Computed values

ωB97M-V/SMD//B3LYP-D4 predicts that the first intermediate in the aqueous cleavage of the Si-O bond of Si(OSiH3)2(O⁻)-OSiH3 (a cluster model of SiO2 in an alkali) by water (helped by H3PO4) (3 further explicit waters, etchant at 1 mol/L, associative path; at this point: adduct) has a Wiberg bond index (WBI) for the Si-O bond to the departing group of 0.64, an IAO atomic charge at the Si centre of 1.87 e and an IAO charge q(O) of the leaving atom of -1.00 e.
ωB97M-V/SMD//B3LYP-D4 predicts that the third intermediate in the aqueous cleavage of the Si-O bond of SiF3-OSi(OH)3 (a cluster model of SiO2) by acid hydrolysis with H3O⁺ (2 further explicit waters, etchant at 1 mol/L, associative path; at this point: adduct) has a Wiberg bond index (WBI) for the Si-O bond to the departing group of 0.44, an IAO atomic charge at the Si centre of 1.99 e and an IAO charge q(O) of the leaving atom of -0.88 e.
ωB97M-V/SMD//B3LYP-D4 gives the first intermediate in the aqueous cleavage of the Si-O bond of Si(OSiH3)2(OH)-OH (a cluster model of SiO2) by two HF (3 further explicit waters, etchant at 1 mol/L, its parts already together, associative path; at this point: adduct) a Wiberg bond index (WBI) for the Si-O bond to the departing group of 0.68, an IAO atomic charge at the Si centre of 1.91 e, an IAO charge q(O) of the leaving atom of -0.88 e and a Wiberg index of the Si–F bond just formed of 0.48.
ωB97M-V/SMD//B3LYP-D4 predicts that the first intermediate in the aqueous cleavage of the Si-O bond of Si(OPO(OH)2)(OSiH3)2-OSiH3 (a cluster model of SiO2) by HF2⁻ (3 further explicit waters, etchant at 1 mol/L, associative path; at this point: adduct) has a Wiberg bond index (WBI) for the Si-O bond to the departing group of 0.68.
ωB97M-V/SMD//B3LYP-D4 predicts that the second transition state in the aqueous cleavage of the Si-O bond of SiF3-OHf(OH)3 (a cluster model of a silicate of Hf) by F⁻ (3 further explicit waters, etchant at 1 mol/L, associative path; at this point: 2 H transfers) has a Wiberg bond index (WBI) for the Si-O bond to the departing group of 0.73, an IAO atomic charge at the Si centre of 2.03 e and an IAO charge q(O) of the leaving atom of -0.95 e.
ωB97M-V/SMD//B3LYP-D4 gives the first intermediate in the cleavage of the Si–O bond of the SiO2 cluster model Si(OH)F2-OSiH3 by HF in aqueous solution (no further explicit waters, etchant at 1 mol/L, associative path; at this point: adduct) a Wiberg bond index (WBI) for the Si-O bond to the departing group of 0.76, an IAO atomic charge at the Si centre of 2.07 e and an IAO charge q(O) of the leaving atom of -1.02 e.
ωB97M-V/SMD//B3LYP-D4 gives the first transition state in the aqueous cleavage of the Si-O bond of Si(OH)3-OH by OH⁻ with N(CH3)4⁺ (3 further explicit waters, etchant at 1 mol/L, its parts already together, associative path; at this point: Si-O forms) a Wiberg bond index (WBI) for the Si-O bond to the departing group of 0.66, an IAO atomic charge at the Si centre of 1.89 e, an IAO charge q(O) of the leaving atom of -0.94 e and a bond order (Wiberg) of the nascent Si–O bond of 0.22.
ωB97M-V/SMD//B3LYP-D4 predicts that the first intermediate in the cleavage of the Si–O bond of the SiO2 cluster model Si(OH)3-OSiH3 by H3PO4 in aqueous solution (6 further explicit waters, etchant at 1 mol/L, associative path; at this point: adduct) has a Wiberg bond index (WBI) for the Si-O bond to the departing group of 0.57, an IAO atomic charge at the Si centre of 1.86 e and an IAO charge q(O) of the leaving atom of -1.04 e.
ωB97M-V/SMD//B3LYP-D4 predicts that the first transition state in the aqueous cleavage of the Si-O bond of Si(OH)2-O in the ring Si(OH)2O(SiH2O) (a cluster model of strained SiO2) by HF with HCl (3 further explicit waters, etchant at 1 mol/L, its parts already together, associative path; at this point: Si-F forms) has a Wiberg bond index (WBI) for the Si-O bond to the departing group of 0.65, an IAO atomic charge at the Si centre of 1.92 e, an IAO charge q(O) of the leaving atom of -1.05 e and a bond order (Wiberg) of the nascent Si–F bond of 0.11.
ωB97M-V/SMD//B3LYP-D4 gives the second transition state in the aqueous cleavage of the Si-O bond of Si(CH3)2(OH)-OSiH3 (a cluster model of a low-k organosilicate) by HO2⁻ (keeping its O-O bond) (3 further explicit waters, etchant at 1 mol/L, associative path; at this point: Si-O breaks) a Wiberg bond index (WBI) for the Si-O bond to the departing group of 0.20, an IAO atomic charge at the Si centre of 1.66 e and an IAO charge q(O) of the leaving atom of -1.02 e.
ωB97M-V/SMD//B3LYP-D4 gives the second transition state in the aqueous cleavage of the Si-O bond of Si(OSiH3)2(O⁻)-OSiH3 (a cluster model of SiO2 in an alkali) by HF2⁻ (3 further explicit waters, etchant at 1 mol/L, associative path; at this point: Si-O breaks) (remark: continuum solvation is poor at so high a charge) a Wiberg bond index (WBI) for the Si-O bond to the departing group of 0.18, an IAO atomic charge at the Si centre of 1.94 e and an IAO charge q(O) of the leaving atom of -1.05 e.
ωB97M-V/SMD//B3LYP-D4 gives the second transition state in the aqueous cleavage of the Si-O bond of SiF3-OSn(OH)3 (a cluster model of a silicate of Sn) by OH⁻ (3 further explicit waters, etchant at 1 mol/L, associative path; at this point: 2 H transfers) a Wiberg bond index (WBI) for the Si-O bond to the departing group of 0.72, an IAO atomic charge at the Si centre of 1.98 e and an IAO charge q(O) of the leaving atom of -0.97 e.